DFT results

PBEsol predicts that a neutral Al vacancy (VAl) (next to 6 Al, 4 Rh and 4 Ru) in Al4NiRh2Ru (P4mm, tetragonal) (32-atom cell, from the pure elements) (remark: doubtful) has a formation energy E_f of 3.97 eV.

TM gives a neutral O vacancy (VO) (site 6 of 7) in Cu3Ge5K2O14 (P-1, triclinic) (48-atom cell, from the pure elements) (remark: doubtful: it includes the strain energy of another functional's geometry) a formation energy E_f of 3.02 eV.